Formula & System & Method & Remark & Mean Bader charge of Pr [e] & Mean Bader charge of Zr [e] & Mean Bader charge of O [e] \\
\hline
tetragonal (P42/nmc) phase of ZrO$_2$ doped with Pr on 18.8% of cation sites, with 4.69% of the O sites vacant for charge compensation & stress-free, one quasi-random Zr26Pr6O61 cell & r2SCAN+rVV10 & the tetragonal cell is distorted, and is tetragonal only on average; nearer to cubic than to tetragonal & 2.23 & 2.68 & -1.36 \\